Task: estimate the MACE-MPA-0 (machine-learned potential) result for chalcopyrite zinc tin phosphide.
Answer: volume 23.4 Å3/atom

Task: estimate the PET-OMat-S (machine-learned potential) result for Ga6PN5 (#157).
Answer: isotropic shear modulus μ (Hill approximation) 92.34 GPa, modulus of elasticity (Hill average) 227.7 GPa, maximum zone-centre phonon frequency ω_max of the modelled cell 622.1 cm⁻¹, formation energy referenced to the P3m1 phases of GaP and GaN 104.9 meV/atom, Voigt-Reuss-Hill Poisson ratio ν_VRH 0.233 and empirical-model Hv 13.94 GPa

Q: What does PW91 give for the (010) surface of CrB-type YGe (Cmcm) (10.8 Å film) (remark: doubtful: it includes the strain energy of another functional's geometry)?
A: The surface energy σ is 0.95 J/m^2.

Q: What does MACE-MPA-0 (machine-learned potential) give for a 2D form of SnGeBi2Sb2Se8?
A: The mixing energy relative to isostructural SnGeBi4Se8 and SnGeSb4Se8 sheets is 0.191 meV/atom.